Simulation summary

Calculations on AlCr$_{8}$Ta$_{3}$ [#156] with r2SCAN yield a magnetization M of 0.0 μB per atom.